Calculated properties

ωB97M-V//r²SCAN+rVV10 with a CCSD(T) cluster correction gives the etch step (*NH)(*O)2SiF + H2O(g) → (*O)2SiF(OH)···*NH2 (H2O adding across the Si-N back bond; NH in place of one of the site's O neighbours) on hydroxylated α-cristobalite SiO2(101) with 4.9 single silanols per nm² (1.63 nm² cell) (remark: not checked against measurements) an adsorption energy before reaction (negative if bound) of -0.62 eV and a reaction energy (from the separated reactants to the product) of -0.09 eV.